Simulation summary

We ran r²SCAN on tetragonal InPt2Mg in P4/mmm and found that its electrons per atom (filled shells, Pt 5d) is 9.2, its band centre from the Fermi level (filled shells, Pt 5d) is -3.68 eV, its electrons per atom (filled shells, In 5s) is 1.2, its band centre from the Fermi level (filled shells, In 5s) is -6.98 eV, its electrons per atom (filled shells, In 5p) is 2.5 and its band centre from the Fermi level (filled shells, In 5p) is -4.42 eV.
When Y2PdZn in P21/m is calculated with r²SCAN, the electrons per atom (filled shells, Y 4d) is 2.2, the band centre from the Fermi level (filled shells, Y 4d) is -1.77 eV, the electrons per atom (filled shells, Pd 4d) is 9.3, the band centre from the Fermi level (filled shells, Pd 4d) is -3.45 eV, the electrons per atom (filled shells, Zn 3d) is 9.9 and the band centre from the Fermi level (filled shells, Zn 3d) is -7.34 eV.
When monoclinic LiCl5 in Cm is calculated with r²SCAN+rVV10, the electrons per atom (filled shells, Cl 3p) is 5.1 and the band centre from the valence band top (filled shells, Cl 3p) is -2.48 eV.
When orthorhombic Al2Zn10Y in Fmmm is calculated with r²SCAN, the electrons per atom (filled shells, Y 4d) is 2.9, the band centre from the Fermi level (filled shells, Y 4d) is -2.38 eV, the electrons per atom (filled shells, Zn 3d) is 10, the band centre from the Fermi level (filled shells, Zn 3d) is -8.01 eV, the electrons per atom (filled shells, Al 3p) is 3.2 and the band centre from the Fermi level (filled shells, Al 3p) is -4.44 eV.
When monoclinic ZnPdSr4 in C2/c is calculated with r²SCAN, the electrons per atom (filled shells, Pd 4d) is 9.7, the band centre from the Fermi level (filled shells, Pd 4d) is -2.70 eV, the electrons per atom (filled shells, Zn 3d) is 10 and the band centre from the Fermi level (filled shells, Zn 3d) is -7.29 eV.
When Ti5MoGa2 in P-4m2 is calculated with r²SCAN, the electrons per atom (filled shells, Ti 3d) is 2.9, the band centre from the Fermi level (filled shells, Ti 3d) is -1.40 eV, the electrons per atom (filled shells, Mo 4d) is 5.5, the band centre from the Fermi level (filled shells, Mo 4d) is -1.87 eV, the electrons per atom (filled shells, Ga 4s) is 1.2 and the band centre from the Fermi level (filled shells, Ga 4s) is -7.08 eV.
We ran r²SCAN+rVV10 on C15H12CuIN2O in P-1 and found that its electrons per atom (filled shells, N 2p) is 3.1, its band centre from the valence band top (filled shells, N 2p) is -6.19 eV, its electrons per atom (filled shells, H 1s) is 0.7, its band centre from the valence band top (filled shells, H 1s) is -6.77 eV, its electrons per atom (filled shells, Cu 3d) is 9.7 and its band centre from the valence band top (filled shells, Cu 3d) is -1.43 eV.
We ran r²SCAN+rVV10 on rhombohedral YbFrTe2 in R-3m and found that its electrons per atom (filled shells, Yb 5d) is 1.9, its electrons per atom (filled shells, Yb 4f) is 13.4, its band centre from the Fermi level (filled shells, Yb 4f) is -1.21 eV, its electrons per atom (filled shells, Te 5s) is 1.7, its band centre from the Fermi level (filled shells, Te 5s) is -10.02 eV and its electrons per atom (filled shells, Te 5p) is 4.7.
We ran r²SCAN+U on triclinic Np2Tl5Cl12 in P1 and found that its electrons per atom (filled shells, Cl 3p) is 5.4 and its band centre from the valence band top (filled shells, Cl 3p) is -2.67 eV.
We ran r²SCAN+rVV10 on monoclinic Nd3K3P4S16 in C2/c and found that its electrons per atom (filled shells, K 3p) is 6.0, its band centre from the valence band top (filled shells, K 3p) is -12.57 eV, its electrons per atom (filled shells, Nd 5d) is 1.8, its electrons per atom (filled shells, P 3p) is 2.8, its electrons per atom (filled shells, S 3p) is 4.6 and its band centre from the valence band top (filled shells, S 3p) is -2.07 eV.
We ran r²SCAN on itsiite (CaBa2Si4B2O14) and found that its electrons per atom (filled shells, Ba 5p) is 5.9, its band centre from the valence band top (filled shells, Ba 5p) is -10.07 eV, its electrons per atom (filled shells, Si 3p) is 0.9, its band centre from the valence band top (filled shells, Si 3p) is -4.54 eV, its electrons per atom (filled shells, B 2p) is 1.1 and its band centre from the valence band top (filled shells, B 2p) is -5.30 eV.
When MgZnV2O6 in Cm is calculated with r²SCAN+U, the electrons per atom (filled shells, Zn 3d) is 9.9, the band centre from the valence band top (filled shells, Zn 3d) is -5.80 eV, the electrons per atom (filled shells, V 3d) is 3.0, the band centre from the valence band top (filled shells, V 3d) is -3.78 eV, the electrons per atom (filled shells, O 2p) is 5.1 and the band centre from the valence band top (filled shells, O 2p) is -4.19 eV.
We ran r²SCAN on orthorhombic Cu4HfSc2Si4 in Immm and found that its electrons per atom (filled shells, Si 3p) is 3.4 and its band centre from the Fermi level (filled shells, Si 3p) is -3.77 eV.
When triclinic TiTl2RbBr6 in P-1 is calculated with r²SCAN+U+rVV10, the electrons per atom (filled shells, Rb 4p) is 6.0, the band centre from the valence band top (filled shells, Rb 4p) is -10.36 eV, the electrons per atom (filled shells, Tl 6s) is 2.0, the band centre from the valence band top (filled shells, Tl 6s) is -4.27 eV, the electrons per atom (filled shells, Tl 6p) is 0.8 and the electrons per atom (filled shells, Ti 3d) is 2.4.
We ran r²SCAN on HfCuP2 in P4/nmm and found that its electrons per atom (filled shells, Hf 5d) is 3.2, its band centre from the Fermi level (filled shells, Hf 5d) is -4.44 eV, its electrons per atom (filled shells, Cu 3d) is 9.7, its band centre from the Fermi level (filled shells, Cu 3d) is -4.21 eV, its electrons per atom (filled shells, P 3p) is 3.7 and its band centre from the Fermi level (filled shells, P 3p) is -5.01 eV.
We ran r²SCAN on tetragonal MoV5Sb2 in P-4m2 and found that its electrons per atom (filled shells, V 3d) is 4.1, its band centre from the Fermi level (filled shells, V 3d) is -1.74 eV, its electrons per atom (filled shells, Mo 4d) is 5.6, its band centre from the Fermi level (filled shells, Mo 4d) is -2.58 eV, its electrons per atom (filled shells, Sb 5s) is 1.4 and its band centre from the Fermi level (filled shells, Sb 5s) is -11.16 eV.
We ran r²SCAN on orthorhombic IrYSb in Pnma and found that its electrons per atom (filled shells, Y 4d) is 2.1, its band centre from the Fermi level (filled shells, Y 4d) is -2.66 eV, its electrons per atom (filled shells, Ir 5d) is 8.2, its band centre from the Fermi level (filled shells, Ir 5d) is -2.66 eV, its electrons per atom (filled shells, Sb 5s) is 1.5 and its band centre from the Fermi level (filled shells, Sb 5s) is -10.50 eV.
When vistepite (SnMn4H2Si4B2O18) is calculated with r²SCAN+U, the electrons per atom (filled shells, O 2p) is 5.1 and the band centre from the valence band top (filled shells, O 2p) is -4.00 eV.
We ran r²SCAN+rVV10 on monoclinic SnMgF4 in C2 and found that its electrons per atom (filled shells, Sn 5s) is 1.7, its band centre from the valence band top (filled shells, Sn 5s) is -3.47 eV, its electrons per atom (filled shells, Sn 5p) is 0.9, its band centre from the valence band top (filled shells, Sn 5p) is -3.78 eV, its electrons per atom (filled shells, F 2p) is 5.7 and its band centre from the valence band top (filled shells, F 2p) is -4.02 eV.
We ran r²SCAN+rVV10 on tetragonal Pb2CsCl5 and found that its electrons per atom (filled shells, Cs 5p) is 6.0, its band centre from the valence band top (filled shells, Cs 5p) is -5.98 eV, its electrons per atom (filled shells, Pb 6s) is 2.0, its band centre from the valence band top (filled shells, Pb 6s) is -5.73 eV, its electrons per atom (filled shells, Pb 6p) is 1.3 and its electrons per atom (filled shells, Cl 3p) is 5.5.
When tetragonal InPt4Y2Si3 in P-4m2 is calculated with r²SCAN, the electrons per atom (filled shells, Y 4d) is 2.0, the band centre from the Fermi level (filled shells, Y 4d) is -2.91 eV, the electrons per atom (filled shells, Pt 5d) is 9.0, the band centre from the Fermi level (filled shells, Pt 5d) is -4.23 eV, the electrons per atom (filled shells, In 5s) is 1.1 and the band centre from the Fermi level (filled shells, In 5s) is -6.75 eV.
When rhombohedral In2Pt7Ba3 in R-3m is calculated with r²SCAN, the electrons per atom (filled shells, In 5p) is 2.3 and the band centre from the Fermi level (filled shells, In 5p) is -3.95 eV.
We ran r²SCAN on Sc2ZrAuN in P4/mmm and found that its electrons per atom (filled shells, Sc 3d) is 1.8, its band centre from the Fermi level (filled shells, Sc 3d) is -2.05 eV, its electrons per atom (filled shells, Zr 4d) is 2.9, its band centre from the Fermi level (filled shells, Zr 4d) is -2.09 eV, its electrons per atom (filled shells, Au 5d) is 9.5 and its band centre from the Fermi level (filled shells, Au 5d) is -4.59 eV.
We ran r²SCAN on tetragonal SnNb4Ta3 in P4/mmm and found that its electrons per atom (filled shells, Sn 5p) is 2.9 and its band centre from the Fermi level (filled shells, Sn 5p) is -3.34 eV.